First-principles data

Task: estimate the HSE06 + spin-orbit coupling result for electron transport in orthorhombic Mg2(BO3)F in Pnma.
Answer: S at carrier concentration 1e+18 cm⁻³ and T = 600 K -487 μV K⁻¹, S at carrier concentration 1e+19 cm⁻³ and T = 600 K -292 μV K⁻¹ and S at carrier concentration 1e+20 cm⁻³ and T = 600 K -120 μV K⁻¹

Task: estimate the HSE06 + spin-orbit coupling result for electron transport in cubic Sr6GeO8 in Fm-3m.
Answer: S at carrier concentration 1e+18 cm⁻³ and T = 600 K -468 μV K⁻¹, S at carrier concentration 1e+19 cm⁻³ and T = 600 K -274 μV K⁻¹ and S at carrier concentration 1e+20 cm⁻³ and T = 600 K -107 μV K⁻¹